According to B3LYP-D4/C-PCM, the first intermediate along the pathway for aqueous Ga–P cleavage by HF in GaP modeled as the Ga(OH)2(H2O)-PH2 cluster (4 further explicit waters, etchant at 1 mol/L, a path on which the metal first binds the new group; at this point: with the bond whole and no new group other than water on the metal) has a Ga-P distance (bond to the leaving group) of 2.735 Å.